crystal, space group, functional, result
ScRhIn intermetallic, P-62m, DFT-r2SCAN, interband ε2 (0.5 eV) 88; interband ε2 (0.75 eV) 32; interband ε2 (1 eV) 23; interband ε2 (1.25 eV) 20; interband ε2 (1.5 eV) 15; interband ε2 (2 eV) 17
NdCr2Si2 (neodymium chromium silicide), I4/mmm, DFT-r2SCAN, interband ε2 (0.5 eV) 11; interband ε2 (0.75 eV) 27; interband ε2 (1 eV) 21; interband ε2 (1.25 eV) 18; interband ε2 (1.5 eV) 13; interband ε2 (2 eV) 24
Cu2Au4Ga intermetallic, I4/mmm, DFT-r2SCAN, interband ε2 (3 eV) 7.9; interband ε2 (5 eV) 5.2
Ti3NbIr intermetallic, P-1, DFT-r2SCAN, interband ε2 (3 eV) 18; interband ε2 (5 eV) 11
Cu3AsS4, P-43m, DFT-r2SCAN, interband ε2 (0.5 eV) 26; interband ε2 (0.75 eV) 13; interband ε2 (1 eV) 5.8; interband ε2 (1.25 eV) 4.2; interband ε2 (1.5 eV) 4.8; interband ε2 (2 eV) 6.8
Y2RuSi (yttrium ruthenium silicide), P21/m, DFT-r2SCAN, interband ε2 (3 eV) 10; interband ε2 (5 eV) 6.7
Y3Rh4P4, Immm, DFT-r2SCAN, interband ε2 (0.5 eV) 33; interband ε2 (0.75 eV) 27; interband ε2 (1 eV) 26; interband ε2 (1.25 eV) 22; interband ε2 (1.5 eV) 15; interband ε2 (2 eV) 17
Ni3ZnGa3, R-3m, DFT-r2SCAN, interband ε2 (0.5 eV) 40; interband ε2 (0.75 eV) 21; interband ε2 (1 eV) 15; interband ε2 (1.25 eV) 8.8; interband ε2 (1.5 eV) 6.5; interband ε2 (2 eV) 8.2